With derived from AFQMC on cohesion (with the RPA's size correction), we obtain for Cd₂OTe (I4̄2d) a correlation energy contribution to cohesion of 1.37 eV/atom.

Calculations on SrV₃O₈ (C2/m) with r2SCAN+U (remark: the magnetic order is undecided) yield a site magnetic moment (max.) of 0.77 μ_B, a magnetisation μ_0M of 0.07 T and a lowest energy among non-FM spin configurations, referenced to FM of 0.0 meV per magnetic atom.